La2PdAgGe2 (P-6m2, #187), (11-20) surface plane, 6.6 Å thin film
functional: WC
density of electronic states g(E) within roughly 0.2 eV on either side of the Fermi level: 0.808 states/eV per atom

CsBH4 (F-43m), (001) surface, 7.2 Å film
functional: GGA-PBEsol
ionization potential (IP): 6.37 eV

Li5PS (P4/mmm)
functional: WC
calculated widest band gap in the vicinity of the Fermi level: 1.388 eV
calculated energy separation between the highest filled and lowest empty states: 1.388 eV

Sr2CaNAs (Imma), C substituting for As, 1 in 6
functional: r²SCAN
net magnetic moment of the simulation cell (spin only): 1 μ_B

PdNi2Al3 (P4/mmm, #123), (101) surface plane, 8.3 Å thin film
functional: GGA-PBEsol
calculated E_gap: 0.00 eV

Hg2Zn4STe5 (Cm, #8), neutral Zn-site vacancy (V_Zn) (site 4 of 4), supercell size: 36 atoms
functional: SG4
calculated widest band gap in the vicinity of the Fermi level: 0.414 eV
calculated energy separation between the highest filled and lowest empty states: 0.000 eV

spinel Lu2FeS4, Se replacing S (Se_S), 1 out of 16
functional: HSE
substitutional energy: 0.36 eV

SrO2 (Immm, #71)
functional: HISS
calculated E_gap: 5.33 eV

SrCaMgAsSb (Cmc21, #36)
functional: HSE
calculated direct band gap: 1.724 eV

Y3PTe2 (P-3m1, #164), (10-10) surface plane, 14.3 Å thin film
functional: PET-OMat-S (machine-learned potential)
surface energy γ: 0.87 J/m^2

CuSiO3 (Pmma), Ge substituting for O (2-fold site), 1 in 24
functional: MACE-MPA-0+D3(BJ) (machine-learned potential)
remark: not the ground state; doubtful: it relaxed to a cell whose proportions differ from the given one's by over 8%
substitutional energy: 5.95 eV

Mo8Cr (I4/mmm, #139), (100) surface plane, 9.3 Å thin film
functional: HSE
calculated E_gap: 0.00 eV

Co2Cu2In2BiSb (Pm)
functional: vdW-DF3-opt2
average volume per atom: 17.2 Å³/atom

Cu7GaAl4 (P-1, #2), neutral Cu-site vacancy (V_Cu) (next to 5 Al, 6 Cu and 1 Ga), supercell size: 24 atoms, reference: pure elements
functional: DFT-LDA
remark: doubtful: it includes the strain energy of another functional's geometry
defect formation energy: 0.97 eV

Ba2ZnSi3 (Fmmm), neutral Si vacancy (site 1 of 2), 24-atom cell
functional: HISS
density of electronic states g(E) within roughly 0.4 eV on either side of the Fermi level: 0.419 states/eV per atom

Ti3Ni2Si3 (Cmcm, #63), neutral Ti-site vacancy (V_Ti) (15-fold site), supercell size: 48 atoms
functional: r²SCAN
density of electronic states g(E) within roughly 0.4 eV on either side of the Fermi level: 0.618 states/eV per atom

chalcopyrite CuInTe2, W replacing In (W_In), 25% W-doped
functional: r²SCAN
a-axis lattice constant: 6.197 Å
unit-cell edge length c: 12.35 Å
⟨d_NN⟩ (dopant site, 4-fold coordination): 2.637 Å
relative change in mean atomic volume: -2.201 %

CePtAl4Ge2 (R-3m, #166), neutral native Al interstitial (Al_i), supercell size: 32 atoms, reference: pure elements
functional: SevenNet-l3i5 (machine-learned potential)
defect formation energy: 0.40 eV

SrB2MnO6 (R-3, #148)
functional: HSE
calculated widest band gap in the vicinity of the Fermi level: 3.713 eV
calculated energy separation between the highest filled and lowest empty states: 3.713 eV
highest spin moment of any atom: 2.766 μ_B

SrLaO4 (Cm, #8), (010) surface plane, 6.1 Å thin film
functional: HISS
calculated E_gap: 0.00 eV

HoIn3 (Pm-3m, #221)
functional: r²SCAN
calculated E_gap: 0.00 eV

CsMnBiCl6 (P312)
functional: AM05
highest spin moment of any atom: 4.511 μ_B

ZrAgAl (I4mm), (110) surface, 10.7 Å film
functional: HSE
calculated E_gap: 0.00 eV

SrOs2O6 (P-31m, #162), (11-20) surface plane, 10.6 Å thin film
functional: HSE
remark: doubtful: the cells may differ in a second way, such as a distortion that only some of them made, so their differences needn't come from the stated change
E_vac − E_CBM: 4.44 eV